Calculated properties

Calculations on KCN in Cc with r2SCAN meta-GGA yield an elastic constant (C46) of 4.8 GPa.
With r2SCAN meta-GGA, we obtain for Ga2Mg3Sr2 in C2/m an elastic constant (C44) of 28.8 GPa, an elastic constant (C55) of 25.3 GPa, an elastic constant (C66) of 19.6 GPa, an elastic constant (C15) of -10.0 GPa, an elastic constant (C25) of 11.5 GPa and an elastic constant (C35) of -11.3 GPa.